Simulation summary

Compound, Space group, System, Method, Remark, Result
HfZrSe2Te2, P3m1, "Bi substituting for Te (next to 3 Zr), 25% Bi", r2SCAN+D3(BJ), -, cell length a 3.820 Å; c-axis length 13.30 Å; average bond length at the dopant site (3 nearest neighbors) 3.150 Å; volumetric strain based on volume per atom -0.559 %
BiTeI, P3m1, "freestanding sheet, 1-layer slab", PBE+D3(BJ), doubtful, CBM depth below vacuum 3.9 eV